Simulation summary

| compound | symmetry | case | method | harmonic vibrational frequency (96-site supercell, single k-point) [1/cm] |
|---|---|---|---|---|
| HfSiO4 | I41/amd | F on O's site next to interstitial H, charge 0, C1 symmetry, local vibrational mode: the 2nd highest of 4, a bend or wag of H across its bond to Si | HSE06 at r2SCAN's lattice | 1386 |